amorphous InGaZnO4, O atom (bonded to 2 In and 1 Zn; 3.72 Å from the defect) at an O vacancy holding two H (charge +2; as one H on metal and a hydroxyl; the missing O was bonded to 3 In; nearest metals In at 2.0 Å, In at 2.1 Å, In at 2.3 Å, Zn at 3.1 Å and In at 3.2 Å)
functional: r²SCAN
remark: not checked against measurements; a learned potential made the glass; without the cell's charged background, about 0.2 eV higher per unit of positive charge; with the core hole its sign may differ
O 1s BE shift (initial state only) vs. mean O BE of the defect-free film: -0.49 eV
O 1s binding energy shift in the initial-state approximation, relative to the same atom without the defect: 0.01 eV